formula; system; method; remark; core-level In 3d5/2 binding-energy shift (relative to the substrate's own line) [eV]
bixbyite In2O3 exposing an adsorbate-free (111) plane; "surface In atom (bonded to 5 O, and to Cl of the adsorbate; 1.1 Å below the adsorbate-free surface's top heavy atom; one of 3 alike) beside reacted ZrCl4 (split into Cl3Zr (on In and O) and Cl (on In)), 0.56 nm⁻² coverage"; HSE06 ΔSCF on r2SCAN+rVV10 geometries; "its lab check passed, but had no case like this; other products may be lower"; 0.47